DFT results

* 3C-SiC in F-43m, vacancy of C next to interstitial H, 3C polytype, charge +3, nearly C3v symmetry: r²SCAN (remark: the H fills the vacancy) minimum H-Si bond distance at the defect site 1.786 Å, net spin magnetic moment 0 μ_B